Calculations on epsilon-Ti2N (P42/mnm, tetragonal) (T = 300 K) with r²SCAN yield a median MFP of heat-carrying phonons of 81 nm, a median group velocity vg of the heat carriers of 4.0 km s⁻¹ and a median lifetime of the phonons responsible for heat conduction of 21 ps.
Calculations on rhombohedral InCdSbSe (R3m, rhombohedral) with r2SCAN with spin–orbit coupling (remark: The undoped crystal's own electrons and holes change the coefficient by 10 μV/K or more up to 10¹⁸ per cm³ at 300 K, up to 10¹⁹ at 600 K and up to 10²⁰ at 900 K, and the second set's often at heavier doping and lower temperature too. Those values, of which some even have their sign reversed, hang on the gap, and on giving electrons and holes the same relaxation time. r2SCAN usually makes a gap too narrow. HSE06 gives these bands a gap of 0.18 eV) yield a 300 K conductivity-to-relaxation-time ratio (undoped) of 0.40 ×10¹⁸ per Ω m s, a 600 K conductivity-to-relaxation-time ratio (undoped) of 1.2 ×10¹⁸ per Ω m s and a 900 K conductivity-to-relaxation-time ratio (undoped) of 2.2 ×10¹⁸ per Ω m s.
Calculations on tetragonal Pt6TiY (P4/mmm, tetragonal) with r²SCAN yield an ωp of 3.6 eV, a vF,rms of 0.43 ×10⁶ m/s, a density of states at the Fermi level for both spins of 0.43 per eV per atom, an electron-phonon coupling parameter λep of 0.20, a transport electron-phonon coupling constant of 0.19 and a phonon energy at 50% of the integrated transport EPC strength λtr of 13 meV.
With HSE, we obtain for the As 3d5/2 photoelectron line of cubic In8As7P (F-43m, cubic) a binding energy relative to the valence band maximum of 39.75 eV.
With r²SCAN, we obtain for K2Mg2Si2O7 (P-31m) a mean K on-site force constant of 76 N/m, a mean Mg on-site force constant of 155 N/m, a mean Si on-site force constant of 706 N/m and a mean O on-site force constant of 284 N/m.
With r²SCAN, we obtain for L21 InAg2Dy an electron-phonon coupling parameter λep of 0.39, a relative contribution of the three lowest phonon branches to λ of 56 %, a Tc (superconducting, no 4f moments) of 0.12 K, a superconducting critical temperature Tc in anisotropic theory with 4f magnetism ignored of 0.13 K, a McMillan Tc neglecting 4f magnetic moments of 0.14 K and a Tc (Allen-Dynes, no 4f moments) of 0.14 K.
With r2SCAN and HSE06, we obtain for orthorhombic ScGd3O6 (Cmc21, orthorhombic) an optical permittivity ε_opt of 3.96, an ionic permittivity of 12.9, a RI of 1.99, a birefringence magnitude of 0.045, a normal-incidence reflectivity from ε∞ of 0.110 and an αe of 16.7 Å³ per formula unit.
Calculations on orthorhombic NiNbTe5 (Cmcm, orthorhombic) with r2SCAN with spin–orbit coupling (remark: The undoped crystal's own electrons and holes change the coefficient by 10 μV/K or more up to 10²¹ per cm³ at 300 K, up to 10²¹ at 600 K and up to 10²¹ at 900 K, and the second set's often at heavier doping and lower temperature too. Those values, of which some even have their sign reversed, hang on the overlap, and on giving electrons and holes the same relaxation time. r2SCAN can close a real gap. HSE06 gives these bands no gap) yield a 300 K thermoelectric power (TEP) without doping of 0 μV/K, a 600 K thermoelectric power (TEP) without doping of 0 μV/K and a 900 K thermoelectric power (TEP) without doping of -2 μV/K.